Simulation summary

Q: What does PBE0-D3(BJ)//ωB97X-D3(BJ) give for the homogeneous gas reaction in which RhCl3 oxidatively adds H2S to afford RhH(SH)Cl3 (remark: the same calculation in ωB97M-V missed its lab check on activation energies; a ground state's spin is unsure)?
A: The activation enthalpy at 298 K relative to the separated reactants on the triplet surface is -16.5 kJ/mol.

Task: estimate the HISS result for substitutional gallium (Ga_Hf) near the interface in an amorphous HfO2-on-In3GaZn2O8 stack, both layers amorphous (site in the amorphous HfO2 film, 1.2 Å off interface 2, CN = 6 (O)) (remark: one site in one model; shallow levels aren't counted).
Answer: thermodynamically stable charge state with EF at the valence band maximum of amorphous In3GaZn2O8 1 e and stable charge state with the Fermi level at the conduction band minimum of a-In3GaZn2O8 -1 e

Q: What does r2SCAN on HSE06 geometries give for Ca on Ga's site next to Mg on Ga's site in wurtzite GaN (space group P63mc) (charge 0, spin 1, about C1 symmetry, nucleus: Ga with 4 N at 1.93 to 1.94 Å, 1.93 Å from the atom with the most spin) (remark: the isotropic part lacks core polarization; in a test radical the isotropic part was over 25% off the all-electron value)?
A: The ⁶⁹Ga isotropic hyperfine coupling is -49.7 MHz and the Ga-69 dipolar hyperfine constant A_dip (A∥ = A_iso + 2A_dip) is 0.96 MHz.

Q: What does RPBE ΔSCF on r2SCAN+rVV10 geometries give for a Cl atom (bonded to Al; accepting 2 H bonds from N; one of 3 alike) of intact adsorbed AlCl3 on TiN(111) slab capped by a complete layer of NH in place of the next N plane (adsorbed at a surface density of 1.08 × 10¹⁴ per cm²) (remark: its lab check passed, but had no case like this; an idealized termination; a bond of the surface opens)?
A: The Cl 2p3/2 core-level binding energy relative to EF (calibrated against one experimental peak) is 199.13 eV.

Q: What does HISS give for an O vacancy with added H near the interface of HfO2/SiO2 on Si(001) (model 2) (depth 1.0 Å into a-SiO2 above interface 1, the upper Si(001) face) (remark: one site in one model; not checked against measurements)?
A: The detachment energy of hydrogen as a free atom, with the charge state staying at +1 is 4.57 eV, the detachment energy of hydrogen as a free atom, with the charge state staying at 0 is 2.29 eV, the H detachment energy to a free atom (electron chemical potential at the Si valence band top, positive if bound) is 2.82 eV, the binding energy Eb with respect to a free H atom (EF at Si mid-gap, Eb > 0 if bound) is 2.29 eV and the binding energy referenced to a single H atom in vacuum (n-type limit with EF at the Si CBM, positive for exothermic binding) is 2.29 eV.

Q: What does GGA-PBEsol give for a 6-atom Cu cluster on bare InP(110) (lowest form found, unreacted with the surface) (remark: the same calculation in r2SCAN+rVV10 missed its lab check; an atom lies within the surface; may include a change of the surface itself; includes the cost of raising sunken adatoms to the surface; the intact adatom is only metastable; rests on an intact structure that is metastable against reacting with the surface; the flat form isn't level)?
A: The cluster binding energy per atom vs. separated adatoms on the surface (positive = bound) is 0.55 eV.

Task: estimate the r2SCAN on r2SCAN+rVV10 geometries result for a Cl atom (in Cl3Ge; bonded to Ge, and to Hf of the surface; one of 2 alike) of reacted GeCl4 (split into Cl3Ge (on Hf and O) and Cl (on Hf)) on HfO2(-111) (monoclinic, clean surface) (adsorbed at a surface density of 0.76 × 10¹⁴ per cm²) (remark: other products may be lower).
Answer: atoms-in-molecules (AIM) charge on Cl in the ground state -0.54 e, final-state partial charge on Cl from Bader analysis, including the charge of the core hole 0.10 e, Bader electrons gained by the adsorbate upon core-hole creation (overestimates the charge transfer) 0.19 and full span of initial-state Cl 2p3/2 XPS shifts within the set of like atoms (highest − lowest) 0.23 eV

Task: estimate the r2SCAN on HSE06 geometries result for substitutional Hg on the Al site in sapphire (Al2O3) (charge 0, spin 1/2, about C1 symmetry, nucleus: O with 4 Al at 1.84 to 2.00 Å, 6.01 Å from the atom with the most spin).
Answer: ¹⁷O quadrupole coupling constant 2.04 MHz and N↑ − N↓ in the atom's Voronoi cell 0.025 electrons

Q: What does CCSD(T)//ωB97X-D3(BJ) give for RhCl3 + SiH(CH3)3 → RhHCl2 + SiCl(CH3)3 (gas-phase ligand exchange) (remark: not checked against measurements; the saddle lies below the separated products; a ground state's spin is unsure; its basis overbinds saddles with such heavy atoms, so the barrier is probably too low)?
A: The enthalpy barrier at 298 K with respect to the free reactants on the singlet potential energy surface is -138.6 kJ/mol.

Task: estimate the ωB97M-V/SMD//B3LYP-D4 result for the HF2⁻-mediated aqueous cleavage, with NH4⁺, of the Si-Si bond of SiH2-Si on a cage edge, in a ten-atom silicon cluster model capped with H mimicking a (100) face (3 extra explicit H2O, [preassociated etchant] = 1 M, associative mechanism) (remark: this method missed its lab check; no saddle was found, so a constrained structure stands in for it).
Answer: Gibbs free energy of TS2 (Si–Si bond cleavage) relative to the separated reactants at 25 °C 100.8 kJ/mol

Task: estimate the PBE0-D3(BJ)//ωB97X-D3(BJ) result for the reactant complex of the gas-phase protolysis Hf(N(CH3)2)4 + (CH3)2NNH2 → Hf(CH3N(CH3)NH)(N(CH3)2)3 + HN(CH3)2 (singlet) (remark: not checked against measurements).
Answer: H_rel (298 K, separated reactants as zero) -49.9 kJ/mol

Q: What does PBE0-D3(BJ)/SMD//B3LYP-D4 give for B–O bond cleavage in B(OH)2-OSi(OH)3 (a borosilicate glass cluster model) by HF2⁻ in aqueous solution (associative pathway, 4 additional explicit waters, etchant concentration 1 mol/L) (remark: this method missed its lab check)?
A: The Gibbs energy of activation at 25 °C taken as the largest increase from the reactants or any preceding minimum is 37.6 kJ/mol and the log10 of the Eyring rate constant per bond (s⁻¹) at 25 °C and 1 M etchant is 6.2.